Calculated properties

Ca3Tl3SeS2Cl3 [Cm] / HSE06 / computed band gap 3.26 eV
Li₂RbCsSe₂ [P4mm, tetragonal] / PBEsol / formation energy -1.20 eV per atom
Ti2NiAg [P4mm] / r2SCAN / volume 15.1 Å³ per atom
ZrLaC [Pmmn, orthorhombic] / r2SCAN / electron-phonon coupling constant λ 0.468 / electrons' mean free path at 300 K 3.324 nm
Ca₂H₂BrI [P4mm, tetragonal] / RPA@r²SCAN / formation energy -1.46 eV per atom
PdRhYLa [Amm2, orthorhombic] / AM05 (remark: doubtful: it includes the strain energy of another functional's geometry) / formation energy -0.73 eV per atom
Li₂Rb₂TeSe [Imma, orthorhombic], -1% uniaxial strain along [001] / r2SCAN / energy relative to the unstrained cell 0.231 meV/atom / uniaxial stress, positive in tension -0.253 GPa
La2Ni2GeSi [P-6m2] / r2SCAN / density of states within about 0.2 eV of the Fermi level 0.956 states/eV per atom / shear modulus (Hill average) 30.33 GPa / Young's modulus (Hill average) 82.11 GPa / elastic constant C11 141.0 GPa / elastic constant C12 92.60 GPa / elastic constant C13 62.12 GPa